DFT results

At the LDA level, CClN in Imm2 shows a lowest optical phonon at the zone centre (negative if imaginary) of 116.5 cm⁻¹.
According to MACE-MPA-0 (machine-learned potential), ordered In₀.₈Ga₀.₂As in R3̄m has a lowest optical phonon at the zone centre (negative if imaginary) of 41.87 cm⁻¹.
According to MACE-MPA-0 (machine-learned potential), Fe4CoAs4 in I4/m has a lowest optical phonon at the zone centre (negative if imaginary) of 92.11 cm⁻¹.
At the optB88-vdW level, YSc₂AlN₄ in Pmmm shows a lowest optical phonon at the zone centre (negative if imaginary) of -181.6 cm⁻¹.
At the PBEsol level, Zr₆FeZn₅ in Immm shows a lowest optical phonon at the zone centre (negative if imaginary) of 47.34 cm⁻¹.
According to rev-vdW-DF2, PoAsBr in P3m1 has a lowest optical phonon at the zone centre (negative if imaginary) of 67.21 cm⁻¹.
According to PET-OMat-S (machine-learned potential), Co₂RuPd in P2₁/m has a lowest optical phonon at the zone centre (negative if imaginary) of 72.46 cm⁻¹.
At the MACE-MPA-0+D3(BJ) (machine-learned potential) level, CH₃SiNO in Pnma (at p = 4 GPa) shows a lowest optical phonon at the zone centre (negative if imaginary) of 71.97 cm⁻¹.
At the SevenNet-0 (machine-learned potential) level, TiNbPt₁₄ in P1̄ shows a lowest optical phonon at the zone centre (negative if imaginary) of 44.66 cm⁻¹.
At the r2SCAN level, LiCd₂GaTe₄ in I4̄2m shows a lowest optical phonon at the zone centre (negative if imaginary) of 43.74 cm⁻¹.
At the EAM (force field) level, Co₄PtNi in Pmm2 shows a lowest optical phonon at the zone centre (negative if imaginary) of 63.72 cm⁻¹.
According to WC, CaSn2S3 in P-3m1 has a lowest optical phonon at the zone centre (negative if imaginary) of 66.37 cm⁻¹.